First-principles data

According to PET-OMAD-S (machine-learned potential), AuTe2I (Pmma) has a ΔEf of -0.15 eV per atom.
According to PBE+D3, a 2D slab of ordered SnSe0.25S1.75 (P3m1) (1 layer) has a ΔEf of -0.34 eV per atom.
According to DFT (LDA), GeSbScSe5Sn (P3m1) (remark: doubtful: it includes the strain energy of another functional's geometry) has a ΔEf of -0.62 eV per atom.
At the vdW-DF-cx level, a 2D slab of PtSe2Te2V (Cm) (1 layer) (remark: doubtful: it includes the strain energy of another functional's geometry) shows a ΔEf of -0.29 eV per atom.
As measured, NaBr (Fm-3m) has a formation enthalpy of -361 kJ/mol (cubic, 298 K). According to DFT (LDA), rock salt sodium bromide has a ΔEf of -1.80 eV per atom.
At the DFT-PBEsol level, Co4Fe5Ni (Cmmm) shows a ΔEf of 0.00 eV per atom.
According to DFT-r2SCAN, ordered W0.5Mo0.5O3 (Imma) (remark: doubtful: it includes the strain energy of another functional's geometry) has a ΔEf of -2.16 eV per atom.
According to DFT-r2SCAN, ZrWSi (P-62m) has a ΔEf of -0.55 eV per atom.
At the DFT (LDA) level, Al4CuRu (P4/mmm) (remark: doubtful: it includes the strain energy of another functional's geometry) shows a ΔEf of -0.27 eV per atom.
According to DFT (LDA), Al12As9PSb2 (Pm) (remark: doubtful: it includes the strain energy of another functional's geometry) has a ΔEf of -0.39 eV per atom.
According to DFT-PBEsol, GaInN4Sc2 (P4/mmm) has a ΔEf of -0.97 eV per atom.
According to PBE+D3(BJ), S3Se3Sn2V (Cm) has a ΔEf of -0.50 eV per atom.
At the PBE+D3(BJ) level, Bi2ScSbSe2Te4 (Pm) shows a ΔEf of -0.48 eV per atom.
At the PET-OMat-S (machine-learned potential) level, ordered Zr0.5Hf0.5C (R-3m) shows a ΔEf of -0.96 eV per atom.
According to DFT-PBE, ordered Hf0.5Ti0.5Si2 (Amm2) has a ΔEf of -0.55 eV per atom.
Measurements on BrKO3 (R3m) find a formation enthalpy of -360.2 kJ/mol (298 K). According to PBE+D4, BrKO3 (R3m) has a ΔEf of -0.59 eV per atom.
At the MACE-MPA-0 (machine-learned potential) level, Al3BiO6 (R3) shows a ΔEf of -2.59 eV per atom.
According to revTPSS, GeSiW (I4mm) (remark: doubtful: it includes the strain energy of another functional's geometry) has a ΔEf of -0.28 eV per atom.
According to DFT-PBEsol, Hf3SnZr2 (Pmm2) has a ΔEf of -0.16 eV per atom.
At the DFT-PBE level, CdMgO4Zn2 (Amm2) shows a ΔEf of -1.57 eV per atom.
At the DFT-PBE level, ordered Sn0.5Ge0.5Te (R3m) (remark: doubtful: it includes the strain energy of another functional's geometry) shows a ΔEf of -0.19 eV per atom.
According to BLYP, BiO14Sb3Sn4 (R-3m) (remark: doubtful: it includes the strain energy of another functional's geometry) has a ΔEf of -1.28 eV per atom.
According to PET-MAD-S 1.6 (machine-learned potential), Al4As2PSb (Pm) has a ΔEf of -0.51 eV per atom.
According to DFT-PBEsol, ordered PtGe0.5Si0.5 (Pm) has a ΔEf of -0.62 eV per atom.